At the r2SCAN level, the Ca–Mo exchange defect in Chevrel phase CaMo6S8 (charge: 0) (remark: ends as another defect, in which an exchanged atom lies far from the site that it was given) shows an energy to exchange two nearby atoms of 4.16 eV. At the r2SCAN+rVV10 level, the Ag–As exchange defect in BaAgAs [#194] (charge: 0) shows an energy to exchange two nearby atoms of 2.19 eV. According to r2SCAN+rVV10, the Cl–N exchange defect in beta-zirconium nitride chloride (charge: 0) has an energy to exchange two nearby atoms of 5.57 eV. According to r2SCAN+rVV10, the Al–In exchange defect in ordered In0.5Al0.5As [#160] (charge: 0) has an energy to exchange two nearby atoms of -0.24 eV. According to r2SCAN, the Cu–In exchange defect in ScCu4In [#216] (charge: 0) has an energy to exchange two nearby atoms of 1.24 eV. At the r2SCAN level, B and La on each other's sites in La5B2N6 [C2/m] (charge: 0) (remark: ends as another defect, in which an exchanged atom lies far from the site that it was given) shows an energy to exchange two nearby atoms of 8.43 eV. According to r2SCAN, the Ir–Ru exchange defect in Ru3IrO8 [#71] (charge: 0) has an energy to exchange two nearby atoms of 0.01 eV. According to r2SCAN, the Mo–S exchange defect in Mo2S3 (molybdenum sesquisulfide) [#11] (charge: 0) has an energy to exchange two nearby atoms of 6.06 eV. At the r2SCAN level, the As–Ni exchange defect in SrNi5As3 [#63] (charge: 0) shows an energy to exchange two nearby atoms of 2.60 eV. According to r2SCAN, the In–Pt exchange defect in fluorite-type PtIn2 (charge: 0) has an energy to exchange two nearby atoms of 2.59 eV. According to r2SCAN, La and Mg on each other's sites in La6Mg23Sb [Fm-3m] (charge: 0) has an energy to exchange two nearby atoms of 1.86 eV. According to r2SCAN, Co and Ni on each other's sites in Co3NiSi8 [Pm-3m] (charge: 0) has an energy to exchange two nearby atoms of 0.04 eV. At the r2SCAN level, Al and Co on each other's sites in Co2Al5 [P63/mmc] (charge: 0) shows an energy to exchange two nearby atoms of 1.89 eV. At the r2SCAN level, the Cu–Ta exchange defect in Cu3Ta7O19 [#176] (charge: 0) (remark: ends as another defect, in which an exchanged atom lies far from the site that it was given) shows an energy to exchange two nearby atoms of 1.88 eV. At the r2SCAN level, Mg and Sn on each other's sites in MgSnP2 [I-42d] (charge: 0) shows an energy to exchange two nearby atoms of 0.94 eV. According to r2SCAN, the Nb–Sr exchange defect in Sr4Nb2O9 [#176] (charge: 0) has an energy to exchange two nearby atoms of 3.42 eV.